Simulation summary

According to r2SCAN+rVV10, FeRuF6 in P321, trigonal has a net spin moment of 0.00 μB per atom.
According to r2SCAN+U, Li2CoTiO4 in P2/m, monoclinic has a net spin moment of 0.00 μB per atom.
According to r2SCAN+rVV10, VFe3Ni4 in Fmmm has a net spin moment of 1.12 μB per atom.
According to r2SCAN+rVV10, LiTlZn2Te4 in I-42m, tetragonal has a net spin moment of 0.00 μB per atom.